alpha-aluminum fluoride, Li substituting for Al | HSE06 hybrid DFT (remark: this charge state isn't settled) | shortest Li–F bond length, q = -2 1.92 angstrom | off-center distance of the Li dopant, charge state -2 0.01 angstrom